r²SCAN ΔSCF on r²SCAN+rVV10 geometries predicts that a surface Mo atom (bonded to 10 Mo, and to 2 C and Co of the adsorbate; 0.2 Å above the adsorbate-free surface's top heavy atom) beside intact adsorbed dicobalt hexacarbonyl tert-butylacetylene on clean Mo(110) (0.65 nm⁻² coverage) (remark: its lab check passed, but had no case like this; partly dissociated, with a bond stretched by over 18%) has a core-level Mo 3d5/2 binding energy (from the Fermi level, calibrated to one measured line) of 227.98 eV, a core-level Mo 3d5/2 binding-energy shift (relative to the substrate's own line) of 0.08 eV, an initial-state part of the Mo 3d5/2 shift (relative to the substrate's own line) of 0.22 eV and a final-state (screening) part of the Mo 3d5/2 shift (relative to the substrate's own line) of -0.14 eV.